Calculated properties

* AgCd2InSe4 (space group Cm): mBJ (remark: doubtful) hole effective mass mh* harmonically averaged over directions 0.518 mₑ
* γ-lead tetragermanate, under uniaxial strain of +2.4% in the [100] direction: OFR2 (remark: doubtful) hole effective mass mh* harmonically averaged over directions 2.881 mₑ
* ScAuV2O7 (space group C2): DFT-r2SCAN (remark: doubtful) hole effective mass mh* harmonically averaged over directions 2.110 mₑ
* C12H16NiO2S8 (space group P-1), at 2 GPa: r2SCAN+D3(BJ) (remark: doubtful) hole effective mass mh* harmonically averaged over directions 1.409 mₑ
* Mg2YPO6 (space group R3): DFT (LDA) hole effective mass mh* harmonically averaged over directions 4.787 mₑ
* AlNbF8 (space group Amm2): r2SCAN+D3(BJ) (remark: doubtful) hole effective mass mh* harmonically averaged over directions 8.902 mₑ
* CdPbCl6 (space group R-3): mBEEF (remark: doubtful) hole effective mass mh* harmonically averaged over directions 2.702 mₑ
* alpha-B2O3 (space group P3121): DFT-r2SCAN (remark: doubtful) hole effective mass mh* harmonically averaged over directions 3.396 mₑ
* CaGa2SSe3 (space group P1): DFT-r2SCAN hole effective mass mh* harmonically averaged over directions 1.077 mₑ
* Cd3ZnSTe3 (space group R3m): DFT-PBEsol (remark: doubtful: the gap is so narrow that the bands may be inverted) hole effective mass mh* harmonically averaged over directions 0.125 mₑ
* TlVBr6 (space group F-43m): DFT-r2SCAN (remark: doubtful) hole effective mass mh* harmonically averaged over directions 1.185 mₑ
* Sr4SeTe3 (space group Cmmm), +1.2% uniaxial strain along [100]: DFT-r2SCAN hole effective mass mh* harmonically averaged over directions 0.425 mₑ, strain energy 0.770 meV/atom, axial stress under uniaxial loading (tensile positive) 0.615 GPa
* HfGeSi2O8 (space group P3), (0001) plane strained biaxially by +1.6%: DFT-r2SCAN (remark: doubtful) hole effective mass mh* harmonically averaged over directions 2.370 mₑ
* Na2HgSnSe4 (space group I-42m): DFT (LDA) (remark: doubtful) hole effective mass mh* harmonically averaged over directions 0.629 mₑ
* K3SiH7 (space group P4/mbm): DFT-r2SCAN hole effective mass mh* harmonically averaged over directions 1.590 mₑ
* C10H8I2N2Pt (space group C2/c): DFT (LDA) hole effective mass mh* harmonically averaged over directions 3.562 mₑ